First-principles data

tungsten trioxide (No. 14), Er substituting for W / r2SCAN (remark: this charge state isn't settled) / nearest-neighbour Er–O distance, charge state +1 2.10 Å / Er off-site displacement, q = +1 0.20 Å / nearest-neighbour Er–O distance, charge state 0 2.10 Å / Er off-site displacement, q = 0 0.45 Å / nearest-neighbour Er–O distance, charge state -3 2.11 Å / Er off-site displacement, q = -3 0.07 Å
tetragonal perovskite lead titanate, Er substituting for Ti / r2SCAN (remark: this charge state isn't settled) / nearest-neighbour Er–O distance, charge state +1 2.14 Å / Er off-site displacement, q = +1 0.05 Å
B-niobium pentoxide, Er substituting for Nb / HSE06 / nearest-neighbour Er–O distance, charge state 0 2.14 Å / Er off-site displacement, q = 0 0.07 Å / nearest-neighbour Er–O distance, charge state -2 2.10 Å / Er off-site displacement, q = -2 0.08 Å